NiRh2O4 (Fd-3m)
functional: LDA+U
remark: not the ground state
density of states within about 0.4 eV of the Fermi level: 0.609 states/eV per atom
largest spin moment on one atom: 1.500 μB